Calculated properties

* SiCl4 on the Si-terminated (112) surface of tetragonal WSi2 bearing 9.6 CO species per nm², surface cell area 1.24 nm²: rev-vdW-DF2 (remark: the surface itself rearranges; the layer rearranges into a lower form than its reference; the layer has a lower arrangement that the search missed; the search may have missed a lower arrangement of the layer; may include a further rebuilding of the surface; the layer is metastable) max. Cl-Si bond length (adsorbate) 2.06 angstrom
* SiCl4 adsorbed on the Si-terminated (011) surface of MnP-type RhSi (axes b < a < c) with 12.6 Si per nm² adsorbed beforehand, surface cell area 1.58 nm²: rev-vdW-DF2 (remark: the search may have missed a lower arrangement of the layer) max. Cl-Si bond length (adsorbate) 2.04 angstrom